First-principles data

At the r2SCAN+rVV10 level, cubic As2 Hg3 Se6 [I-43m] shows a formation energy per atom of -0.18 eV atom⁻¹.

According to r2SCAN+rVV10, cubic Mg4 Ni1 Te4 [P-43m] has a formation energy per atom of -0.83 eV atom⁻¹.

At the HSE06 level, orthorhombic Ba1 Cu10 Mn1 S13 Sb4 [Fmm2] shows a net magnetic moment μ of 0.17 μ_B/atom.

At the r2SCAN level, cubic Ru2 Sc1 W1 [Fm-3m] shows a ρ_calc of 11.67 g/cm3, a signed distance to the hull of all other phases (positive above) of 105 meV atom⁻¹, an atomization energy per atom of 6.42 eV atom⁻¹ and a DOS at EF of 0.77 per eV per atom.

At the r2SCAN level, Ca6Y2O9 [P-31m] shows a net magnetic moment μ of 0.00 μ_B/atom.

At the derived from HSE06, and from a hydrogen-like model (on r2SCAN+rVV10's band mass), and from the study of a defect (r2SCAN+rVV10, against HSE06's band edges) level, O on the N site in monoclinic In2 N12 Sn5 Zn5 [Cm] shows a formation energy of the ionized donor at the CBM of -1.24 eV.

At the r2SCAN level, a (221)-oriented cubic Cs6 Ge8 Mg1 surface [Pa-3] (remark: may be polar) shows an E_surf of 0.24 J/m2.

At the r2SCAN level, a (001)-oriented monoclinic Ba1 Be1 Ca7 Mn15 P16 surface [Cm] (remark: may be polar) shows an E_surf of 1.50 J/m2.

At the r2SCAN+rVV10 level, a (0001)-oriented rhombohedral H1 N1 Si1 surface [R3m] shows an E_surf of 0.12 J/m2.

At the r2SCAN level, a (041)-oriented orthorhombic Ni1 Pd2 Sr5 Zn2 surface [Cmcm] (NM calculation) shows an E_surf of 0.45 J/m2.

According to r2SCAN-L, TiRh3Al2 [P4/nmm] has a μ_0M_s of 0.00 T and an abs(P(EF)) of 0.00 %.

According to r2SCAN, monoclinic Ir1 La2 O6 Sr1 [P2_1/c] has a net magnetic moment μ of 0.00 μ_B/atom.

According to r2SCAN+rVV10, Cd2PCl [Pna21] has a G-modulus of 9 GPa and a tensile modulus of 24 GPa.

At the r2SCAN level, ScTi3C3N [P4/nmm] shows a volume of 10.4 A^3/atom.

At the the free ion's multiplets level, Eu3Al2Si3O12 [Ia-3d] shows a free-ion μ_eff of the f ion at room temperature of 7.9 μB.

At the r2SCAN+rVV10 level, trigonal I1 Pr1 Rb2 Te2 [P-3m1] shows a volume of 41.9 A^3/atom.

According to r2SCAN+rVV10, monoclinic Be3 Se4 Zn1 [Pm] has a formation energy per atom of -0.89 eV atom⁻¹.

According to r2SCAN, the (0001) surface of Li13InNb14O28 [P3] has an E_surf of 1.50 J/m2.

According to r2SCAN, a (110)-oriented tetragonal O4 Pb3 surface [P4_2/mbc] has an E_surf of 0.28 J/m2.

At the r2SCAN+U level, rhombohedral perovskite LaGaO3 shows a formation energy per atom of -3.05 eV atom⁻¹.

According to HSE06, rhombohedral Ba3 In1 Nd1 O6 [R-3c] has a volume of 17.5 A^3/atom.

According to BEEF-vdW, perovskite GdCrO3 (remark: the magnetic order is undecided) has a net magnetic moment μ of 0.00 μ_B/atom.

At the HSE06, as a correction to r2SCAN+rVV10 level, the (110) surface of Tl2Si2O7 [C2/m] shows an IP (HSE06) of 7.87 eV and an E_vac − E_CBM (HSE06, most stable face) of 5.21 eV.

According to r2SCAN, tetragonal Co1 Fe1 N1 [P4mm] has a ρ_calc of 7.24 g/cm3, a signed distance to the hull of all other phases (positive above) of 200 meV atom⁻¹, an atomization energy per atom of 4.68 eV atom⁻¹ and a DOS at EF of 0.52 per eV per atom.

According to PBEsol, the (0001) surface of Ti5Si3 [P63/mcm] has an electron work function of 3.29 eV. Experiment gives Ti5Si3 (P63/mcm) a work function of 3.71 eV.

At the r2SCAN level, the (210) surface of LaRuGe3 [Pm-3n] shows an E_surf of 1.10 J/m2.

According to r2SCAN, orthorhombic Co2 In1 Th2 [Cmmm] has a ρ_calc of 10.80 g/cm3, a signed distance to the hull of all other phases (positive above) of -16 meV atom⁻¹, an atomization energy per atom of 5.04 eV atom⁻¹ and a DOS at EF of 0.52 per eV per atom.

According to r2SCAN+U+rVV10, rhombohedral Hg1 O3 Ti1 [R-3] has a ρ_calc of 8.03 g/cm3 and a signed distance to the hull of all other phases (positive above) of 51 meV atom⁻¹.

At the r2SCAN, harmonic level, α-YAl3 shows a minimum optical phonon frequency at q = 0 (r2SCAN, imaginary given as negative) of 132 cm^-1, a r2SCAN frequency of the highest-lying Γ phonon before the LO-TO correction of 332 cm^-1, a lowest cell-doubling phonon frequency (r2SCAN, negative if imaginary) of 69 cm^-1, a most negative vibrational frequency with the r2SCAN meta-GGA (0 if all frequencies are real) of 0 cm^-1, a maximum phonon frequency (r2SCAN) of 333 cm^-1 and a phonon DOS centroid (r2SCAN) of 223 cm^-1.

At the TASK level, rhombohedral Al1 Fe3 Sb1 Ta2 [R3m] shows a calculated difference between the minimum direct gap and the fundamental gap with the TASK functional of 0.00 eV.

At the a learned potential, on slabs that it relaxed and DFT didn't level, tetragonal Al4 Mn3 Si3 [P4/nmm] shows a weighted surface energy ⟨γ⟩ from the Wulff construction (slabs optimised with an ML potential, not with DFT) of 1.64 J/m2, an area fraction of the dominant facet family in the Wulff shape (MLIP-relaxed slabs, no DFT relaxation) of 42 %, a flatness of the Wulff polyhedron based on surface slabs relaxed only with a machine-learned force field of 1.68, an elongation of the equilibrium crystal shape from slabs relaxed with a machine-learned potential rather than DFT of 1 and a sphericity of the equilibrium crystal shape from slabs relaxed with a machine-learning potential rather than DFT of 0.87.

At the r2SCAN level, a (100)-oriented cubic C1 Ta1 Zr1 surface [F-43m] shows an electron work function of 3.67 eV.